{"formula": "reaction RhCl(PF3)2* + Si* → Rh(PF3)2* + SiCl* on Si-terminated MnP-type RhSi(011) (axes b < a < c)", "xc": "harmonic transition-state theory on optB88-vdW//rev-vdW-DF2", "remark": "the same calculation in rev-vdW-DF2 missed its lab check on barriers; a lower minimum lies just before the saddle", "lg(k_f/s⁻¹) at 200 °C, site-normalised, unit coverages": 8.5, "lg(k_f/s⁻¹) at 300 °C, site-normalised, unit coverages": 9.3, "lg(k_f/s⁻¹) at 400 °C, site-normalised, unit coverages": 9.8}
{"formula": "ligand dissociation step Ir(acac)(CO)2(ad) → acac(ad) + Ir(CO)2(ad) on the (211) facet of Ir", "case": "acac: acetylacetonate", "xc": "harmonic transition-state theory on RPBE//rev-vdW-DF2", "remark": "the barrier may be too low, as DFT didn't follow the whole path", "decadic logarithm of the forward rate coefficient in s⁻¹ at 200 °C": 13.0, "decadic logarithm of the forward rate coefficient in s⁻¹ at 300 °C": 13.1, "decadic logarithm of the forward rate coefficient in s⁻¹ at 400 °C": 13.1, "log10 of the reverse rate constant in s⁻¹ at 300 °C, per site at unit coverages": 4.4, "log10 of the probability of reaction per surface impingement from the gas at 300 °C": 0.0}
{"formula": "dissociation step *COOH → *CO + *OH on the (111) facet of Pt", "xc": "harmonic transition-state theory on r2SCAN+rVV10//rev-vdW-DF2", "remark": "the same calculation in rev-vdW-DF2 missed its lab check on barriers", "decadic logarithm of the forward rate coefficient in s⁻¹ at 200 °C": 7.1, "decadic logarithm of the forward rate coefficient in s⁻¹ at 300 °C": 8.2, "decadic logarithm of the forward rate coefficient in s⁻¹ at 400 °C": 9.0, "log10 of the reverse rate constant in s⁻¹ at 300 °C, per site at unit coverages": 8.1}
{"formula": "surface reaction TiCl4* + Al* → TiCl3* + AlCl* on the Al-terminated Al3Ti(110) surface", "xc": "harmonic transition-state theory on RPBE//rev-vdW-DF2", "lg(k_f/s⁻¹) at 200 °C, site-normalised, unit coverages": 4.6, "lg(k_f/s⁻¹) at 300 °C, site-normalised, unit coverages": 6.1, "lg(k_f/s⁻¹) at 400 °C, site-normalised, unit coverages": 7.2, "log10 of the reverse rate constant in s⁻¹ at 300 °C, per site at unit coverages": 4.0}
{"formula": "elementary step HCOO* + * → CO2* + H* on Rh(211)", "xc": "harmonic transition-state theory on rev-vdW-DF2", "remark": "this method missed its lab check on barriers", "decadic logarithm of the forward rate coefficient in s⁻¹ at 200 °C": 2.5, "decadic logarithm of the forward rate coefficient in s⁻¹ at 300 °C": 4.3, "decadic logarithm of the forward rate coefficient in s⁻¹ at 400 °C": 5.6, "log10 of the reverse rate constant in s⁻¹ at 300 °C, per site at unit coverages": 3.8}
{"formula": "decomposition of chemisorbed or physisorbed CH2CH to surface-bound CH2C and H on Co/Si-terminated CoSi2(110)", "xc": "harmonic transition-state theory on r2SCAN+rVV10//rev-vdW-DF2", "remark": "the same calculation in rev-vdW-DF2 missed its lab check on barriers", "decadic logarithm of the forward rate coefficient in s⁻¹ at 200 °C": 1.3, "decadic logarithm of the forward rate coefficient in s⁻¹ at 300 °C": 3.6, "decadic logarithm of the forward rate coefficient in s⁻¹ at 400 °C": 5.2, "log10 of the reverse rate constant in s⁻¹ at 300 °C, per site at unit coverages": 9.0}
{"formula": "reaction H2* + Br* → HBr* + H* on Si-terminated C49-TiSi2(021) (axes a < c < b)", "xc": "harmonic transition-state theory on RPBE//rev-vdW-DF2", "lg(k_f/s⁻¹) at 200 °C, site-normalised, unit coverages": -5.7, "lg(k_f/s⁻¹) at 300 °C, site-normalised, unit coverages": -3.1, "lg(k_f/s⁻¹) at 400 °C, site-normalised, unit coverages": -1.2, "log10 of the reverse rate constant in s⁻¹ at 300 °C, per site at unit coverages": 7.0}
{"formula": "N(CH3)2 ligand loss from Al(N(CH3)2)I* to give AlI* and N(CH3)2* on the Al-terminated γ-TiAl(110) surface", "xc": "harmonic transition-state theory on optB88-vdW//rev-vdW-DF2", "remark": "the same calculation in rev-vdW-DF2 missed its lab check on barriers", "decadic logarithm of the forward rate coefficient in s⁻¹ at 200 °C": 3.7, "decadic logarithm of the forward rate coefficient in s⁻¹ at 300 °C": 5.4, "decadic logarithm of the forward rate coefficient in s⁻¹ at 400 °C": 6.6, "log10 of the reverse rate constant in s⁻¹ at 300 °C, per site at unit coverages": 9.0}
{"formula": "the reaction MoBr4* + SiCl3* → MoBr3* + SiBrCl3* on Mo/Si-terminated tetragonal MoSi2(110)", "xc": "harmonic transition-state theory on r2SCAN+rVV10//rev-vdW-DF2", "remark": "the same calculation in rev-vdW-DF2 missed its lab check on barriers; close to its periodic image, so may depend on the cell's size; a much lower path may exist", "lg(k_f/s⁻¹) at 200 °C, site-normalised, unit coverages": -2.4, "lg(k_f/s⁻¹) at 300 °C, site-normalised, unit coverages": 0.2, "lg(k_f/s⁻¹) at 400 °C, site-normalised, unit coverages": 2.1, "log10 of the reverse rate constant in s⁻¹ at 300 °C, per site at unit coverages": 8.6}
{"formula": "Langmuir–Hinshelwood step SiN(CH3)2* + H* → HN(CH3)2* + Si* on Si-terminated TaSi2(10-12)", "xc": "harmonic transition-state theory on optB88-vdW//rev-vdW-DF2", "remark": "the same calculation in rev-vdW-DF2 missed its lab check on barriers; the saddle is only one stage's, and another may be higher; DFT didn't follow the whole path", "lg(k_f/s⁻¹) at 200 °C, site-normalised, unit coverages": -1.3, "lg(k_f/s⁻¹) at 300 °C, site-normalised, unit coverages": 1.3, "lg(k_f/s⁻¹) at 400 °C, site-normalised, unit coverages": 3.1, "log10 of the reverse rate constant in s⁻¹ at 300 °C, per site at unit coverages": 4.4}
{"formula": "surface reaction pentane-2,4-dionate(a) → CH3CCHC(CH3)O(a) + O(a) over Al/Rh-terminated RhAl(110)", "case": "acac: acetylacetonate", "xc": "harmonic transition-state theory on r2SCAN+rVV10//rev-vdW-DF2", "remark": "the same calculation in rev-vdW-DF2 missed its lab check on barriers", "decadic logarithm of the forward rate coefficient in s⁻¹ at 200 °C": 8.7, "decadic logarithm of the forward rate coefficient in s⁻¹ at 300 °C": 9.4, "decadic logarithm of the forward rate coefficient in s⁻¹ at 400 °C": 9.9, "log10 of the reverse rate constant in s⁻¹ at 300 °C, per site at unit coverages": 6.7}
{"formula": "the reaction N2H4* + F* → NH2NH* + HF* on Ru(0001)", "xc": "harmonic transition-state theory on RPBE//rev-vdW-DF2", "remark": "a lower minimum lies just before the saddle", "lg(k_f/s⁻¹) at 200 °C, site-normalised, unit coverages": 11.8, "lg(k_f/s⁻¹) at 300 °C, site-normalised, unit coverages": 12.0, "lg(k_f/s⁻¹) at 400 °C, site-normalised, unit coverages": 12.2}